When one Mo atom in Rh(110) (substitutional site, top surface layer) is calculated with rev-vdW-DF2, the height of Mo above the clean surface's top atoms is -0.08 Å, the displacement of Mo from the lattice site is 0.08 Å, the distance from Mo to the nearest Rh is 2.50 Å, the Bader charge of Mo is 0.83 e and the largest displacement of a host atom is 0.06 Å. We ran PBEsol on an extra Si atom adsorbed on the terminating Si layer of CrB-type ZrSi(010) (ideal cut, lowest-energy termination) (remark: the same calculation in r2SCAN missed its lab check on pure metals' adatoms) and found that its migration barrier (along [001]) is 0.94 eV, its activation energy of diffusion, formation plus migration (along [001], stoichiometric crystal at 300 °C) is 1.54 eV, its migration barrier (across [001]) is 0.94 eV and its activation energy of diffusion, formation plus migration (across [001], stoichiometric crystal at 300 °C) is 1.54 eV. We ran r2SCAN-D4//ωB97X-D3(BJ) on the gas-phase dissociative electron attachment e⁻ + Al(OAc) → Al + OAc⁻ (remark: not checked against measurements) and found that its thermochemical threshold energy at 0 K is 2.11 eV. We ran scalar-relativistic r2SCAN on an isolated pair of neutral Tl and Pb atoms (lowest electronic state found) and found that its highest occupied orbital energy (1 Å apart) is -1.97 eV, its highest occupied orbital energy (1.1 Å apart) is -4.27 eV, its highest occupied orbital energy (1.2 Å apart) is -6.39 eV, its highest occupied orbital energy (1.3 Å apart) is -5.90 eV, its highest occupied orbital energy (1.4 Å apart) is -5.44 eV and its highest occupied orbital energy (1.5 Å apart) is -5.14 eV. We ran RPBE//rev-vdW-DF2 on the reaction HCN* → CN* + H* on Ru(10-15) and found that its activation barrier from the adsorbed reactant is 0.30 eV and its energy of the transition state relative to the gas-phase reactant is -1.46 eV. When the aqueous cleavage of the Si-C bond of Si(OH)3-CH2NH2 (a cluster model of a low-k film, as made or after a plasma) by HF (3 further explicit waters, etchant at 1 mol/L, associative path) is calculated with r2SCAN-D4/SMD//B3LYP-D4 (remark: this method missed its lab check), the Gibbs energy of the reactant complex relative to the separated reactants (25 °C) is -43.8 kJ/mol, the Gibbs energy of the first transition state relative to the separated reactants (Si-F forms, 25 °C) is -13.0 kJ/mol, the Gibbs energy of the intermediate relative to the separated reactants (adduct, 25 °C) is -30.9 kJ/mol, the Gibbs energy of the second transition state relative to the separated reactants (Si-C breaks and H transfer, 25 °C) is 70.5 kJ/mol and the Gibbs energy of the product complex relative to the separated reactants (25 °C) is -140.7 kJ/mol. We ran HISS on a substitutional nitrogen impurity (N_O) in low-density (5.24 g cm⁻³) amorphous InGaZnO4 (at an O site originally bonded to Zn at 2.02 Å, Zn at 2.04 Å, In at 2.22 Å, In at 2.23 Å, Fermi level at the conduction band minimum, against ½N2 and ½O2) (remark: a learned potential made the glass; not checked against measurements, and a related check on crystals missed; one site in one model; includes a lasting rearrangement of the glass) and found that its formation energy (charge +1) is 6.52 eV. When a Mo atom (in ClMoO2; bonded to 2 O and Cl, and to 2 O of the surface) of the adsorbed product of the step O-H* + MoO2Cl2 → O-MoO2Cl* + HCl on hydroxylated hexagonal La2O3(0001), with 10.0 OH per nm² (coverage 0.83 per nm²) is calculated with PBEsol ΔSCF on r2SCAN+rVV10 geometries (remark: not checked against measurements; one of several forms of this termination; the surface is metastable, as it has a lower form; the product may have lower forms; a little less sure, as it converged slowly; less sure for a transition metal in a compound), the core-level Mo 3d5/2 binding-energy shift (relative to Mo bonded to 2 O and 2 Cl in gaseous MoO2Cl2) is -3.68 eV.